Simulation summary

crystal  space group  method  calculated minimum direct band gap [eV]
LiPN2  Pna21, orthorhombic  DFT-HSE06  6.75